Calculated properties

crystal & system & theory & remark & activation energy for defect diffusion (charge +2, 100–400 °C) [eV] & log10 of the diffusion pre-exponential factor D0 in cm²/s, charge state +2, 100 to 400 °C \\
\hline
V_O defect in amorphous InGaZnO₄ generated with a cooling rate of 3 K/ps & sample #6, 168 atoms & HSE06 (relaxed in HSE06) + transition-state theory with r2SCAN prefactors & a learned potential made the glass; not checked against measurements & 1.42 & -1.5 \\